First-principles data

Measurements on Sb2Se3 (Pnma) find a formation enthalpy of -127.6 kJ/mol (orthorhombic, 298 K). r2SCAN+rVV10 gives antimonselite (diantimony triselenide) (remark: doubtful: it includes the strain energy of another functional's geometry) a formation energy of -0.29 eV/atom.

LDA predicts that an intermetallic MgAgBi(001) slab (space group P4/nmm, tetragonal) (d<sub>slab</sub> = 13.7 Å) (remark: doubtful) has an electron work function of 3.71 eV.

HSE06 gives the (001) surface of Zr2MoGe6 (space group C222) (13.7 Å film) a calculated bandgap of 0.00 eV.

MACE-MPA-0 (machine-learned potential) predicts that intermetallic HfRu<sub>6</sub>Zn (space group P-6m2, hexagonal) has a formation energy of 0.00 eV/atom.

OFR2 predicts that SrTe (strontium monotelluride) (space group P6<sub>3</sub>/mmc, hexagonal) has a formation energy of -1.82 eV/atom.

DD-RSH-CAM gives a Co<sub>Zn</sub> center in zinc metasilicate ilmenite (1/8 substitution) a calculated maximum gap around the Fermi energy of 7.816 eV, a calculated HOMO-LUMO gap of 7.816 eV, a total spin magnetic moment of the cell of 3 Bohr magnetons and a maximum local spin moment of 2.814 Bohr magnetons.

r²SCAN predicts that intermetallic HfRh<sub>3</sub>In<sub>2</sub> (space group Cmmm, orthorhombic) has a formation energy of -0.74 eV/atom.

PBEsol gives an intermetallic CaCu<sub>2</sub>Al(10-10) slab (space group R-3m, rhombohedral) (d<sub>slab</sub> = 12.1 Å) an electronic density of states near the Fermi level (within about 0.2 eV) of 0.506 states/eV per atom.

r²SCAN gives a Ge<sub>Sn</sub> center in intermetallic CaPd<sub>2</sub>Sn (space group P6<sub>3</sub>/mmc, hexagonal) (1/8 substitution) an electronic density of states near the Fermi level (within about 0.4 eV) of 0.477 states/eV per atom.

HSE06 predicts that Pb3Sn2S3Te2 (space group Cm) has a calculated maximum gap around the Fermi energy of 0.982 eV and a calculated HOMO-LUMO gap of 0.982 eV.

GW (G0W0@r2SCAN) gives a Fe<sub>Mo</sub> center (site 1 of 3) in ordered W<sub>0.25</sub>Mo<sub>0.75</sub>S<sub>0.25</sub>Se<sub>1.75</sub> (space group Pm, monoclinic) (1/12 substitution) (remark: doubtful) a calculated maximum gap around the Fermi energy of 0.666 eV and a calculated HOMO-LUMO gap of 0.666 eV.

PBEsol predicts that the (010) facet of tin bismuth selenide Sn<sub>5</sub>BiSe<sub>6</sub> (space group C2/m, monoclinic) (d<sub>slab</sub> = 6.2 Å) (remark: doubtful) has an electronic density of states near the Fermi level (within about 0.2 eV) of 0.232 states/eV per atom.

PET-OMat-S (machine-learned potential) gives an intermetallic AgAl(001) slab (space group Fd-3m, cubic) (d<sub>slab</sub> = 8.0 Å) a surface energy per unit area of 0.94 J/m².

HSE06 gives an intermetallic SrLaAgIn(110) slab (space group F-43m, cubic) (d<sub>slab</sub> = 5.5 Å) an electron work function of 2.92 eV.

r²SCAN gives an intermetallic Ti<sub>4</sub>Rh<sub>5</sub>Al(101) slab (space group P4/mmm, tetragonal) (d<sub>slab</sub> = 8.6 Å) an electronic density of states near the Fermi level (within about 0.2 eV) of 0.734 states/eV per atom.

HSE06 gives an intermetallic Y<sub>2</sub>PtAg(110) slab (space group P4/mmm, tetragonal) (d<sub>slab</sub> = 7.4 Å) (remark: doubtful) an electronic density of states near the Fermi level (within about 0.2 eV) of 0.557 states/eV per atom.